Computed values

When a (010) surface slab of CoFe (thickness ≈ 8 Å, indexed as {110} in the underlying cubic cell, Al substituted for the outermost Fe) is calculated with optB86b-vdW, the work function is 4.83 eV.
We ran DFT (PBEsol) on the C2GeSn3(11-20) surface [P3m1, no. 156] (7.5 Å thin film) and found that its electron affinity is 4.19 eV.